DFT results

We ran DFT-PBEsol on the palladium silver silicide Pd5AgSi (P4/mmm, No. 123) and found that its density of states within about 0.2 eV of the Fermi level is 0.447 states/eV per atom, its shear modulus (Hill average) is 55.72 GPa, its Young's modulus (Hill average) is 151.4 GPa, its elastic constant C11 is 230.9 GPa, its elastic constant C12 is 160.7 GPa and its elastic constant C13 is 145.8 GPa.
When V7W intermetallic (I4/mmm, No. 139) is calculated with DFT-PBEsol, the density of states within about 0.2 eV of the Fermi level is 1.530 states/eV per atom, the shear modulus (Hill average) is 48.30 GPa, the Young's modulus (Hill average) is 134.7 GPa, the elastic constant C11 is 270.7 GPa, the elastic constant C12 is 206.6 GPa and the elastic constant C13 is 156.4 GPa.
We ran WC on Ti2VBi intermetallic (P4/mmm, No. 123) and found that its density of states within about 0.2 eV of the Fermi level is 0.928 states/eV per atom and its mean Fermi velocity is 2.806 10⁵ m/s.
When HfNb5Pd2 intermetallic (Immm, No. 71) ((100) biaxial strain, ε = -1%) is calculated with DFT-PBEsol, the density of states within about 0.2 eV of the Fermi level is 0.993 states/eV per atom, the energy relative to the unstrained cell is 1.241 meV/atom and the mean in-plane stress, positive in tension is -1.343 GPa.
We ran mBEEF on CaLaAu2 intermetallic (Fm-3m, No. 225) and found that its density of states within about 0.2 eV of the Fermi level is 0.681 states/eV per atom and its mean Fermi velocity is 5.761 10⁵ m/s.
When WIr2Ga intermetallic (P4/mmm, No. 123) is calculated with WC, the density of states within about 0.2 eV of the Fermi level is 0.362 states/eV per atom and the mean Fermi velocity is 6.845 10⁵ m/s.
We ran DFT-r2SCAN on TiTaWMo intermetallic (Cmm2, No. 35) and found that its density of states within about 0.2 eV of the Fermi level is 1.078 states/eV per atom, its mean Fermi velocity is 3.786 10⁵ m/s, its Drude plasma energy (mean over directions) is 6.209 eV and its resistivity times mean free path, ρλ (mean over directions) is 7.001 10⁻¹⁶ Ω m².
We ran DFT-r2SCAN on SrAgSn3 intermetallic (I4mm, No. 107) and found that its density of states within about 0.2 eV of the Fermi level is 0.267 states/eV per atom.
We ran DFT (LDA) on In4Se3 (R-3m) (on the lattice of In4Te3) and found that its density of states within about 0.2 eV of the Fermi level is 0.466 states/eV per atom.
We ran DFT-r2SCAN on Sc3PTe2 (I4/mmm, No. 139) (same cell size and shape as In3PTe2) (remark: doubtful: it relaxed to a cell whose proportions differ from the given one's by over 8%) and found that its density of states within about 0.2 eV of the Fermi level is 0.533 states/eV per atom.
When the lithium molybdenum chloride LiMoCl6 (R-3, No. 148) is calculated with v2-sregTM, the density of states within about 0.2 eV of the Fermi level is 0.564 states/eV per atom, the spin polarisation near the Fermi level is 100 % and the largest spin moment on one atom is 0.913 μB.
We ran DFT-PBEsol on ZrVRu2 (P4/mmm) and found that its density of states within about 0.2 eV of the Fermi level is 1.220 states/eV per atom, its mean Fermi velocity is 2.294 10⁵ m/s, its shear modulus (Hill average) is 48.44 GPa, its Young's modulus (Hill average) is 135.6 GPa, its elastic constant C11 is 336.8 GPa and its elastic constant C12 is 129.7 GPa.
We ran DFT-PBEsol on GeSiC (P3m1) (at 6 GPa) and found that its density of states within about 0.2 eV of the Fermi level is 0.225 states/eV per atom.
When SnWS3Se (P3m1, No. 156) is calculated with rVV10, the density of states within about 0.2 eV of the Fermi level is 0.320 states/eV per atom, the shear modulus (Hill average) is 24.28 GPa, the Young's modulus (Hill average) is 61.35 GPa, the elastic constant C11 is 133.8 GPa, the elastic constant C12 is 35.11 GPa and the elastic constant C13 is 16.57 GPa.
We ran WC on ZrPtZn intermetallic (P-62m, No. 189) and found that its density of states within about 0.2 eV of the Fermi level is 0.616 states/eV per atom.
When the vanadium copper silicide V2CuSi (P4/mmm, No. 123) is calculated with LDA (VWN), the density of states within about 0.2 eV of the Fermi level is 0.579 states/eV per atom.